Simulation summary

Zr2TeSeS2 [P2/m, no. 10], 2/2 SL by r2SCAN+D3(BJ) -> calculated density 4.859 g/cm^3, avg. NN distance r_NN 2.641 Å, lattice parameter a 6.511 Å, b lattice parameter 3.758 Å, cell parameter along the c axis 12.67 Å, conventional unit cell angle β 92.74 °
AgInSe2 [R-3m] by WC (remark: doubtful: the average over energy may be far from the value at the Fermi level itself, and can even change the other way) -> DOS within ~0.4 eV of E_F 0.360 states/eV per atom
In2SeS, freestanding sheet, bilayer, 0° twist, S at the hollow site by HSE06@PBE (remark: doubtful) -> ionization potential (IP) 6.08 eV
BiSbNb2O8 [Cm], 2 + 2 superlattice by DFT (PBEsol) -> formation energy -2.19 eV per atom
Mo2RuPtSi2 [P21/c, no. 14], 2/2 SL by r2SCAN meta-GGA -> calculated density 10.63 g/cm^3, avg. NN distance r_NN 2.417 Å, lattice parameter a 7.690 Å, b lattice parameter 7.147 Å, cell parameter along the c axis 6.186 Å, conventional unit cell angle β 90.16 °
Ag2CuNiIn4 [P-6m2], 2 + 2 superlattice by optB86b-vdW -> DOS within ~0.4 eV of E_F 0.426 states/eV per atom
A15 V3Al by r2SCAN-L -> DOS within ~0.4 eV of E_F 1.475 states/eV per atom
Mg5Cd5Y2 [Pmmm], 1 + 1 superlattice by PET-OMat-S (machine-learned potential) -> Voigt–Reuss–Hill shear modulus 19.05 GPa, Young's modulus E in the Hill approximation 49.70 GPa, ν_H 0.305, v_L (polycrystal) 3.656 km s⁻¹, polycrystalline shear wave velocity 1.938 km s⁻¹, θ_D from the mean sound velocity 225.1 K
Cr2C [I4/mcm] by DFT (PBEsol) -> formation energy -0.05 eV per atom
HgGeSe [Pmmn] by DFT (PBEsol) -> calculated band gap 0.00 eV
MgZnS2 [P3m1, no. 156], 1/1 SL by DFT (PBEsol) -> bulk modulus 67 GPa
Ga2AlInPAs3 [Pm], 1 + 1 superlattice by HSE06 hybrid DFT (remark: doubtful) -> harmonic average of the effective mass of holes over crystal directions 0.202 m_0
W3Au [Pm-3n, no. 223] by SCAN -> DOS within ~0.4 eV of E_F 0.632 states/eV per atom
TaNb3Ni4 [I4mm, no. 107] by HSE06 hybrid DFT -> formation energy -0.17 eV per atom
rock-salt TaC [Fm-3m] by rMS-RPBEl -> DOS within ~0.4 eV of E_F 0.307 states/eV per atom
LuScCu2Si2 [P-3m1, no. 164], 1/1 SL by SevenNet-0 (machine-learned potential) -> formation energy -0.66 eV per atom
Hf2Ta2InGa [P2/m, no. 10], 1/1 SL by DFT (PBEsol) -> calculated band gap 0.00 eV
V2Co3Rh3 [R-3m, no. 166], 1/1 SL by DFT (PBEsol) -> mean atomic volume 12.0 Å^3/atom
Nb2CoIrSi2 [P-4m2, no. 115], 1/1 SL by r2SCAN meta-GGA -> harmonic average of the effective mass of holes over crystal directions 0.309 m_0, Voigt–Reuss–Hill shear modulus 103.0 GPa, Young's modulus E in the Hill approximation 266.0 GPa, ν_H 0.291, v_L (polycrystal) 6.391 km s⁻¹, polycrystalline shear wave velocity 3.472 km s⁻¹
YLu [P-3m1], 2 + 2 superlattice by optB88-vdW -> DOS within ~0.4 eV of E_F 1.628 states/eV per atom
Li4CaPbP2H2 [Amm2, no. 38], 1/1 SL by HSE06 hybrid DFT (remark: doubtful: it includes the strain energy of another functional's geometry) -> formation energy -0.54 eV per atom
Co2NiAl [Fm-3m] by DFT (PBEsol) -> formation energy -0.22 eV per atom
zinc blende CdSe [F-43m, no. 216] by r2SCAN meta-GGA -> v_L (polycrystal) 3.633 km s⁻¹, polycrystalline shear wave velocity 1.668 km s⁻¹, θ_D from the mean sound velocity 182.3 K [measured: CdSe (P63mc): longitudinal speed of sound 3.86 km/s (single crystal, 300 K, piezoelectrically active mode), transverse speed of sound 1.54 km/s (300 K), Debye temperature 181 K]
Ca4CdSnPb [R3m, no. 160], 1/1 SL by DFT (PBEsol) -> formation energy -0.57 eV per atom